First-principles data

Formula & Case & Theory & Remark & Removal energy at the easiest site found, with any ligands taken from the surface [eV] \\
\hline
F-substituted SrO-terminated tetragonal SrTiO3(001), initially bare, with 5.0 O per nm² each swapped for 2 F & removal of one surface atom as SrF2(g), cell area 1.21 nm² & rev-vdW-DF2//r2SCAN+rVV10 & not checked against measurements; a rebuilt layer, which a real surface needn't reach; an upper bound & 4.68 \\
originally adsorbate-free diamond(100) with rows of non-buckled dimers in 2×1 order, with 19.8 Cl nm⁻² added by adsorption & removal of one surface atom as CCl2(g), cell area 1.01 nm² & rev-vdW-DF2//r2SCAN+rVV10 & not checked against measurements; a rebuilt layer, which a real surface needn't reach; an upper bound; r2SCAN+rVV10's magnetism here may be an artefact & 4.66 \\
4H-SiC(0001), with one H on each top Si atom, after replacing 12.2 H per nm² by Br & removal of one surface atom as SiBr(g), 0.98 nm² cell & r2SCAN+rVV10 & not checked against measurements; a rebuilt layer, which a real surface needn't reach; an upper bound; on the hexagonally stacked one of this polytype's two terraces & 6.07 \\
initially bare ZrN(100), after replacing 4.8 N per nm² by 2 O each & removal of one surface atom as NO(g), cell area 0.84 nm² & RPBE//r2SCAN+rVV10 & not checked against measurements; a rebuilt layer, which a real surface needn't reach; an upper bound & 8.44 \\